Calculated properties

Q: What does r²SCAN+rVV10 give for the reaction O-H* + Hf(NMe2)4 → O-Hf(NMe2)3* + HNMe2 (Hf(NMe2)4 = tetrakis(dimethylamido)hafnium) at a full inhibitor layer of (dimethylamino)trimethylsilane (bound by SiMe3(NMe2) + H* → SiC3H9* + C2H7N; 2.5 per nm²) on amorphous HfO<sub>2</sub> with 6.7 OH/nm² (lateral cell area: 1.19 nm²) (remark: not checked against measurements; one patch of a glass that a learned potential made; the top may be a constrained point on the way into the layer)?
A: The transition-state energy relative to the separated reactants is 0.73 eV, the activation energy E<sub>a</sub> referenced to the adsorbed state is 1.67 eV and the ΔE<sub>TS</sub>, inhibited minus uninhibited surface, each at its best site is 2.79 eV.

Q: What does HSE06 give for As on N's site in wurtzite GaN (P63mc) (neutral)?
A: The on-site IFC of As (softest axis) is 21.9 eV/Å², the on-site IFC of As (intermediate axis) is 21.9 eV/Å² and the As self-force constant along the stiffest principal axis is 22.6 eV/Å².

Task: estimate the LDA result for a (111) rs-SrO/rs-BaO SL (cation planes per layer: 1/1, stress: 0, space group: R-3m, axes: pseudocubic, a ≤ b ≤ c) (remark: not checked against measurements).
Answer: unit cell parameter a 5.254 Å, lattice constant b 5.254 Å, c 5.254 Å, volume per formula unit 36.25 Å³ and maximum deviation from 90° of the angles between lattice vectors 0.3 deg

Q: What does r²SCAN+rVV10 give for ZrO<sub>2</sub>:Ce (Pca2₁, Ce on 12.5% of cation sites) (no applied stress, Zr<sub>28</sub>Ce<sub>4</sub>O<sub>64</sub> quasirandom supercell (one configuration), homogeneous reversal via polar-spacer layer interchange)?
A: The anion switching displacement relative to the cations (mean) is 0.531 Å and the average effective charge carried by an anion during switching is -1.95 e.

Task: estimate the r2SCAN result for an O atom (bonded to 3 In and 1 Ga; 3.74 Å from the defect) at interstitial H (charge -1; as a hydroxyl; nearest metals In at 2.3 Å, In at 2.4 Å, In at 2.4 Å, In at 2.8 Å and In at 2.9 Å) in amorphous In-Ga-Zn oxide (In:Ga:Zn = 3:1:2) (remark: not checked against measurements; a learned potential made the glass; it may ionize in a larger cell; metals trap two of the electrons, and in HSE06 such forms are almost never as stable as charge +1; without the cell's charged background, about 0.2 eV higher per unit of positive charge; with the core hole its sign may differ).
Answer: O 1s binding energy shift in the initial-state approximation, relative to the O mean in the pristine film -0.09 eV and ΔE<sub>B</sub>(O 1s, initial state) with respect to the same site in the defect-free cell -0.06 eV

Q: What does r²SCAN + Boltzmann transport with a constant mean free path give for Rh6Sn4B (P63/mmc) (r2SCAN structure) (remark: not checked against measurements)?
A: The three-axis average of the transverse orbital MR at a field-mean free path product of 100 T nm is 1.1 %, the three-axis average of the transverse orbital MR at a field-mean free path product of 1000 T nm is 44 %, the ordinary (orbital) longitudinal magnetoresistance averaged over three axes at a field–mean-free-path product of 100 T nm is 0.42 % and the ordinary (orbital) longitudinal magnetoresistance averaged over three axes at a field–mean-free-path product of 1000 T nm is 14 %.

Q: What does transition-state theory on ωB97M-V//r²SCAN+rVV10 give for HfCl4 adsorbed on a full inhibitor layer of HCOOH (bound by HCOOH + NH2* → CHO2* + NH3; 4.3 per nm²), less one molecule per cell, on amorphous Si3N4 with 4.3 NH2 and 4.3 NH per nm² (1.16 nm² cell) (remark: not checked against measurements; one patch of a glass that a learned potential made; the slab has a lower form; with estimated vibrations)?
A: The Arrhenius E<sub>des</sub> for intact molecular desorption at 250 °C is 1.71 eV, the common logarithm of k<sub>des</sub> in s⁻¹ for the molecularly adsorbed species leaving intact at 150 °C is -2.5, the common logarithm of k<sub>des</sub> in s⁻¹ for the molecularly adsorbed species leaving intact at 250 °C is 1.4 and the common logarithm of k<sub>des</sub> in s⁻¹ for the molecularly adsorbed species leaving intact at 350 °C is 4.1.

Q: What does r²SCAN+rVV10 give for a Hf atom (in C6H18HfN3; bonded to 3 N, and to 3 Rh of the surface) of the adsorbed product of the step Hf(NMe2)4 → Hf(NMe2)3* + NMe2* on bare Rh(111) slab (surface coverage 1.01 nm⁻²) (remark: the product may have lower forms)?
A: The Hf-N bond length (min) is 2.05 Å, the longest Hf–N bond length is 2.13 Å, the minimum Hf–Rh bond distance to the substrate is 2.54 Å, the longest adsorbate–surface Hf–Rh bond is 2.76 Å and the z coordinate relative to the highest non-hydrogen atom of the slab without adsorbate is 2.2 Å.

Task: estimate the PBEsol ΔSCF on r²SCAN+rVV10 geometries result for a Cl atom (bonded to Al, and to Al of the surface; one of 2 alike) of intact adsorbed AlCl3 on bare Al(111) slab (surface coverage 0.91 nm⁻²) (remark: its lab check passed, but had no case like this).
Answer: Fermi-referenced Cl 2p3/2 XPS binding energy calibrated to a single measured peak 199.24 eV

Task: estimate the r2SCAN result for a Ga atom (bonded to 4 O; 3.94 Å from the defect) at an O vacancy (charge +2; the missing O was bonded to 3 Ga; nearest metals Ga at 2.2 Å, Ga at 2.3 Å, Ga at 2.7 Å, Ga at 3.3 Å and Ga at 3.8 Å) in a-Ga<sub>2</sub>O<sub>3</sub> (remark: not checked against measurements; a learned potential made the glass; without the cell's charged background, about 0.2 eV higher per unit of positive charge; with the core hole its sign may differ).
Answer: Ga 1s binding energy shift in the initial-state approximation, relative to the Ga mean in the pristine film 0.26 eV and ΔE<sub>B</sub>(Ga 1s, initial state) with respect to the same site in the defect-free cell 0.07 eV

Task: estimate the rev-vdW-DF2 result for the band of the bend of OH bonded to Si (mixed with the Si-O stretch of OH bonded to Si; the lower in wavenumber of 2 such; 2 modes per cell) at the reacting site before the step O-H* + MoOCl4 → O-MoOCl3* + HCl on Q³ α-cristobalite SiO<sub>2</sub>(101) surface (4.9 SiOH nm⁻²) (lateral cell size 1.6 nm²) (remark: not checked against measurements).
Answer: absolute IR intensity A per cell (E-field perpendicular to the surface) 180 km/mol

Task: estimate the HSE06 result for a Si dangling bond (backed by three Si, a centre of the Pb family) near the interface of Si(110)/SiO<sub>2</sub> interface (0.8 angstroms inside the silicon from interface 2) (remark: one site in one model; this method failed its lab check).
Answer: thermodynamic transition level ε(+1/0) relative to the Si valence band maximum 0.16 eV

Q: What does r²SCAN+rVV10//rev-vdW-DF2 give for Ru(Me-amd)2(CO)2 adsorbed on Al-terminated RuAl(100) (Me-amd: N,N'-dimethylacetamidinate) (remark: the same calculation in rev-vdW-DF2 missed its lab check on binding energies)?
A: The harmonic free energy of adsorption at 10 Pa and 200 °C is -0.47 eV, the harmonic free energy of adsorption at 10 Pa and 300 °C is -0.09 eV and the harmonic free energy of adsorption at 10 Pa and 400 °C is 0.28 eV.

Q: What does scalar-relativistic r²SCAN give for a single gas-phase pair of neutral Li and Ru atoms (lowest-lying electronic state obtained)?
A: The HOMO energy at 0.8 Å is -5.27 eV, the HOMO energy at 0.9 Å is -5.03 eV, the HOMO energy at 1 Å is -4.76 eV, the HOMO energy at 1.1 Å is -4.50 eV, the HOMO energy at 1.2 Å is -4.24 eV and the HOMO energy at 1.3 Å is -4.02 eV.

Q: What does PBE0-D3(BJ)//ωB97X-D3(BJ) give for the gas-phase dissociative electron attachment e⁻ + In(OiPr)2 → In(OiPr)⁻ + OiPr (remark: not checked against measurements)?
A: The reaction threshold energy from thermochemistry at 0 K is 0.93 eV.

Q: What does r²SCAN molecular dynamics give for one impact of a neutral 25 eV Cl atom on adsorbate-free W(110) (normally incident, aimed 0.87 Å from a top-layer W atom and 0.84 Å from one 2.1 Å deep, substrate temperature 0 K, depths relative to the highest substrate atom, negative above it) (remark: one trajectory, not a mean)?
A: The r(projectile–nearest atom) at t = 0.7 fs is 3.57 Å, the r(projectile–nearest atom) at t = 5.9 fs is 2.96 Å, the r(projectile–nearest atom) at t = 11 fs is 2.36 Å, the r(projectile–nearest atom) at t = 16.2 fs is 1.80 Å, the r(projectile–nearest atom) at t = 20.7 fs is 1.53 Å and the r(projectile–nearest atom) at t = 24.4 fs is 1.66 Å.

Q: What does transition-state theory on optB88-vdW//r²SCAN+rVV10 give for the reaction O-H* + MoO2Cl2 → O-MoO2Cl* + HCl at a full inhibitor layer of trimethoxy(propyl)silane (bound by Si(nPr)(OMe)3 + H* → SiC5H13O2* + CH4O; 2.0 per nm²) on amorphous TiO<sub>2</sub> with 4.1 OH/nm² (1.46 nm² slab cell, gas phase at 10 Pa) (remark: not checked against measurements; from a constrained structure, not a true saddle; one patch of a glass that a learned potential made; the products lie above the transition state; with estimated vibrations)?
A: The log10 of the net turnover frequency in s⁻¹ at 250 °C, neglecting competing reactions is 4.2, the log10 of the net turnover frequency in s⁻¹ at 400 °C, neglecting competing reactions is 4.1 and the log10 of the net turnover frequency in s⁻¹ at 550 °C, neglecting competing reactions is 3.8.

Q: What does r2SCAN give for a Zn atom (neighbours O at 1.95, 1.95, 1.97 and 2.02 Å; nearest metal Zn at 2.77 Å; 4.14 Å from the defect) at an O vacancy (charge +1; the missing O was bonded to 1 Ga and 2 Zn; nearest metals Ga at 1.7 Å, Zn at 1.9 Å, Zn at 2.3 Å, Ga at 3.0 Å and Ga at 3.5 Å) in non-crystalline Ga-Zn oxide of metal composition Ga:Zn = 1:2 (remark: a learned potential made the glass; this form is never the stable one in HSE06)?
A: The s-channel spin population in the atom's projector augmented-wave sphere is 0.001 electrons, the n<sub>p</sub>↑ − n<sub>p</sub>↓ within the atomic PAW sphere is 0.000 electrons and the atomic d spin population ρ<sub>d</sub> within the PAW radius is 0.002 electrons.

Task: estimate the PBEsol ΔSCF on r²SCAN geometries result for an In antisite on the As site (InAs) in CuAu-I ordered In<sub>0.5</sub>Ga<sub>0.5</sub>As (P-4m2, No. 115) (In and Ga in alternate (001) planes (the real alloy is mostly random), charge 0, atom: In with 2 Ga at 2.53 Å and 2 In at 2.86 Å, part of the defect) (remark: such values missed their lab check, which had only other elements; one k-point can split like atoms by about 0.3 eV; less sure, as charge may have moved towards the hole).
Answer: In 3d binding energy shift with respect to the pristine bulk -0.50 eV

Task: estimate the r2SCAN result for an O atom (bonded to 2 Ga and 1 Zn; 2.68 Å from the defect) at interstitial H (charge -1; as H on metal; nearest metals Ga at 1.7 Å, Zn at 1.8 Å, Ga at 3.1 Å, In at 3.4 Å and In at 3.5 Å) in amorphous InGaZnO4 of low density (4.75 g/cm³) (remark: not checked against measurements; a learned potential made the glass; usually not the lowest form at this charge; without the cell's charged background, about 0.2 eV higher per unit of positive charge; with the core hole its sign may differ).
Answer: O 1s binding energy shift in the initial-state approximation, relative to the O mean in the pristine film -0.35 eV and ΔE<sub>B</sub>(O 1s, initial state) with respect to the same site in the defect-free cell -0.42 eV

Task: estimate the RPBE//rev-vdW-DF2 result for the reaction Ti(N(CH3)2)4* → Ti(N(CH3)2)3* + N(CH3)2* on Si-terminated TiSi(210) (axes b < c < a) (remark: this method puts whole depositions too far uphill).
Answer: ΔE<sub>rxn</sub> (species adsorbed separately) -0.81 eV

Task: estimate the rev-vdW-DF2 on r²SCAN+rVV10 geometries result for the reaction Al-N + HF → Al-F + H-N of one molecule with one Al-N bond in AlN (amorphous) (a single bond of length 2.04 Å selected for low TS energy, target Al bound to 4 N, departing N bound to 4 Al at 87°, 114° and 116° from the bond) (remark: the same calculation in r2SCAN+rVV10 missed its lab check on reaction energies; a learned potential made the glass; the search is unsure in glasses with a metal; the molecule falls apart with no barrier).
Answer: reaction energy relative to the gas-phase molecule and the pristine glass (negative = exothermic) -1.47 eV

Task: estimate the ωB97M-V/SMD//B3LYP-D4 with 12 explicit outer waters result for the reaction of [Cu(C<sub>2</sub>H<sub>8</sub>N<sub>2</sub>)(H<sub>2</sub>O)]⁺ with C<sub>2</sub>H<sub>8</sub>N<sub>2</sub> in water to give [Cu(C<sub>2</sub>H<sub>8</sub>N<sub>2</sub>)<sub>2</sub>]⁺ and H<sub>2</sub>O (ligand, in any protonation state: ethylenediamine) (remark: this method missed its lab check; the method's mean absolute error on like measurements is 1.8 log units; a structure keeps a stray imaginary mode).
Answer: base-10 logarithm of the binding constant K at 25 °C 7.1 and ΔG°_rxn(25 °C) -40.6 kJ mol⁻¹

Task: estimate the r²SCAN+rVV10//rev-vdW-DF2 result for the reaction TiF<sub>4</sub>* + H* → TiF<sub>3</sub>* + HF* on Si-terminated C54-TiSi<sub>2</sub>(111) (remark: this method puts whole depositions too far uphill).
Answer: ΔE<sub>rxn</sub> (species adsorbed separately) 1.05 eV